Simulation summary

* amorphous indium-gallium oxide (3:1 In:Ga), Ga atom (bonded to 4 O; 3.17 Å from the defect) at an O vacancy (charge +2; the missing O was bonded to 1 In and 2 Ga; nearest metals Ga at 2.0 Å, Ga at 2.1 Å, In at 2.2 Å, Ga at 3.2 Å and In at 3.2 Å): DFT-r2SCAN (remark: such values missed their lab check; a learned potential made the glass) quadrupole coupling C_Q of ⁷¹Ga 19.4 MHz, field-gradient asymmetry η 0.69
* gas-phase DEA pathway of VO(NH2)3 with VO(NH2)2⁻ as the ionic fragment and NH2 as the neutral fragment: ωB97M-V//ωB97X-D3(BJ) (remark: not checked against measurements; unsure, as CCSD(T) disagrees) thermochemical threshold energy at 0 K 1.99 eV
* splitting of Ti(CH3)(NH2)Cl3* into Ti(CH3)Cl3* + NH2* on the mixed nitrogen/titanium-terminated TiN(100) surface: rev-vdW-DF2 (remark: this method missed its lab check) activation barrier from the adsorbed reactant 1.15 eV
* PFO_ads on iridium (111): rev-vdW-DF2 net Bader charge on the adsorbate -0.12 e, work function change on adsorption (one adsorbate per 1.03 nm²) 0.20 eV, highest harmonic wavenumber of the adsorbate 954 cm-1
* low quartz (SiO2), K_Si defect: DFT-r2SCAN (remark: this charge state isn't settled) distance from the K atom to its nearest neighbour, O (charge -2) 2.36 Å, displacement of the K atom from the lattice site (charge -2) 0.41 Å, distance from the K atom to its nearest neighbour, O (charge -3) 2.39 Å, displacement of the K atom from the lattice site (charge -3) 0.36 Å
* otherwise H-covered Si(110), reaction Si2H6(g) → SiH3* + SiH3* (dissociative adsorption) at two bonded surface atoms (bare Ge and bare Ge), 1.25 nm² cell: r2SCAN+rVV10 length of the new Si-Ge bond in the product (shorter of two) 2.39 Å, length of the new Si-Ge bond in the product (longer of two) 2.40 Å
* a-In–Ga–Zn–O with cation ratio In:Ga:Zn = 3:1:2, In atom (bonded to 5 O; 3.62 Å from the defect) at an O vacancy (charge +2; the missing O was bonded to 4 In; nearest metals In at 2.0 Å, In at 2.3 Å, In at 2.4 Å, In at 2.4 Å and Ga at 3.3 Å): LAK on r2SCAN geometries (remark: such values missed their lab check, which had only other elements; a learned potential made the glass; includes a lasting rearrangement of the glass) quadrupole coupling C_Q of ¹¹⁵In -83 MHz
* cubic Cu (Fm-3m), Cu-site Cr at the (111) ISF: DFT-r2SCAN (remark: this method missed its lab check) change in the fault energy per 1% of sites (estimated for a dilute random solution) -1.2 mJ/m²
* hydrogenated amorphous silicon carbonitride (a-SiCN:H, 39 at.% H, Si36N22C28H54 cell), reaction Si-H + HCl → Si-Cl + H2 of one molecule with one Si-H bond, local environment of one typical 1.49 Å bond: 1 H, 2 N and 1 C around the attacked Si, 1 Si on the leaving H: r2SCAN+rVV10 (remark: barely checked against measurements; the glass is a bond-switching model; probably about 0.2 eV too low, to judge by coupled cluster on molecules) transition-state energy (relative to the free gas and the empty glass) 1.29 eV, activation barrier (from the molecule's lowest state beside the bond) 1.59 eV
* bare Mo(110), Mo(CO)6 adsorbed on a full inhibitor layer of 1,3-dimethylimidazol-2-ylidene (bound by IMe → C5H7N2* + ½ H2; 2.6 per nm²), 1.54 nm² cell, gas at 10 Pa: transition-state theory on rev-vdW-DF2//r2SCAN+rVV10 (remark: not checked against measurements; the adsorbed precursor has a lower state, perhaps behind a barrier; with estimated vibrations) log10 of the equilibrium fractional coverage by the intact molecule, ignoring reactions (250 °C) -8.9
* Rh(211) with adsorbed cyclo-C(CHCH3)CHCHCHCH: rev-vdW-DF2 zero-point energy change on adsorption -0.01 eV, net Bader charge on the adsorbate -0.20 e, work function change on adsorption (one adsorbate per 1.07 nm²) -0.81 eV, highest harmonic wavenumber of the adsorbate 3118 cm-1
* Ta(NH2)Cl4* dissociation into TaCl4* + NH2* on the nitrogen-terminated (10-11) surface of ε-TaN: harmonic transition-state theory on rev-vdW-DF2 (remark: this method missed its lab check on barriers; a bond is so stretched that an adsorbate may be little more than its pieces) log10 of the forward rate constant in s⁻¹ (200 °C) 10.4, log10 of the forward rate constant in s⁻¹ (300 °C) 10.9, log10 of the forward rate constant in s⁻¹ (400 °C) 11.2
* monoclinic HfO2(001) between Ti3AlC(001) electrodes, O atom (bonded to 2 Hf at 2.00 to 2.03 Å and 1 Ti at 2.15 Å; 2.9 Å from the defect's centre; 2.1 Å into the monoclinic HfO2(001) from the electrode's outer plane) at interstitial N (0.4 Å outside the electrode's outer plane) in a stack: PBEsol ΔSCF on r2SCAN geometries (remark: atoms' shifts narrowly missed their lab check; one small model of the interface; the stack's own moments are left out) core-level O 1s binding-energy shift (relative to the same atom without the defect) -0.08 eV, initial-state part of the O 1s shift (relative to the same atom without the defect) -0.17 eV, final-state (screening) part of the O 1s shift (relative to the same atom without the defect) 0.09 eV
* Si, Au_i defect, μ_tot(q = 0) = 1 μB, μ_tot(q = -1) = 0 μB, q = -1 in a metastable atomic configuration: DFT-HSE06 (remark: one charge is never the lowest (negative U)) mass-weighted displacement ΔQ between the charge states (0/-1) 0.24 amu^½ Å, largest displacement of an atom between the charge states (0/-1) 0.01 Å
* gaseous RhCp(CO)(PF3), name: carbonyl(cyclopentadienyl)(trifluorophosphine)rhodium: B2GP-PLYP-D3(BJ)//ωB97X-D3(BJ) (remark: not checked against measurements) vertical ionization energy 7.82 eV, adiabatic ionization energy 7.56 eV, adiabatic electron affinity 0.77 eV, anion vertical detachment energy 1.65 eV
* pseudomorphic Ir/W(100): RPBE (remark: the same calculation in r2SCAN+rVV10 missed its lab check on wetting) energy per atom to add monolayer 1 from the unstrained bulk metal (negative if it wets) -1.06 eV, energy per atom to add monolayer 2 from the unstrained bulk metal 0.74 eV, energy per atom to add monolayer 3 from the unstrained bulk metal 0.50 eV, change in surface energy from the first monolayer, against the bulk metal -1.67 J/m², binding energy per atom of the first monolayer against free atoms (positive if bound) 7.59 eV, energy per atom to bury the first monolayer under the substrate's top layer 1.35 eV